First-principles data

With r²SCAN, we obtain for NpFeRh₂ (P4/mmm) a colour CIELAB (L*) of 78, a colour CIELAB (a*) of -2, a colour CIELAB (b*) of 4 and a colour CIELAB (C*) of 4.

With r²SCAN, we obtain for Ca4SiP (I41/amd) a colour CIELAB (L*) of 59, a colour CIELAB (a*) of -1, a colour CIELAB (b*) of -7 and a colour CIELAB (C*) of 7.

Calculations on Yb2Pd2In (P4/mbm) with r²SCAN yield a colour CIELAB (L*) of 84, a colour CIELAB (a*) of -3, a colour CIELAB (b*) of 12 and a colour CIELAB (C*) of 12.

With r²SCAN, we obtain for ScNbGa (P4/nmm) a colour CIELAB (L*) of 79, a colour CIELAB (a*) of -2, a colour CIELAB (b*) of 4 and a colour CIELAB (C*) of 5.

Calculations on BaSnBi (Cmcm) with r2SCAN+rVV10 yield a colour CIELAB (L*) of 80, a colour CIELAB (a*) of -1, a colour CIELAB (b*) of 0.00 and a colour CIELAB (C*) of 1.

Calculations on Mn₃S₄ (Fd3̄m) with r²SCAN yield a colour CIELAB (L*) of 59, a colour CIELAB (a*) of -6, a colour CIELAB (b*) of -6 and a colour CIELAB (C*) of 9.

Calculations on Y₆Sb₂As₃Te (C2/m) with r2SCAN+rVV10 yield a colour CIELAB (L*) of 66, a colour CIELAB (a*) of 0.00, a colour CIELAB (b*) of 0.00 and a colour CIELAB (C*) of 0.00.

With r²SCAN, we obtain for Ag₂Au₉Ga₄ (P3̄m1) a colour CIELAB (L*) of 89, a colour CIELAB (a*) of 1, a colour CIELAB (b*) of 8 and a colour CIELAB (C*) of 8.

Calculations on TiTaNiPd (P4mm) with r²SCAN yield a colour CIELAB (L*) of 81, a colour CIELAB (a*) of -1, a colour CIELAB (b*) of 5 and a colour CIELAB (C*) of 5.

Calculations on Zr₂Ni₃CuAl₂ (P3m1) with r²SCAN yield a colour CIELAB (L*) of 75, a colour CIELAB (a*) of -2, a colour CIELAB (b*) of -3 and a colour CIELAB (C*) of 3.

Calculations on La6Mg2N (Fm-3m) with r²SCAN yield a colour CIELAB (L*) of 83, a colour CIELAB (a*) of -4, a colour CIELAB (b*) of 12 and a colour CIELAB (C*) of 13.

With r²SCAN, we obtain for YRe₄B₄ (P4₂/nmc) a colour CIELAB (L*) of 80, a colour CIELAB (a*) of -1, a colour CIELAB (b*) of 5 and a colour CIELAB (C*) of 5.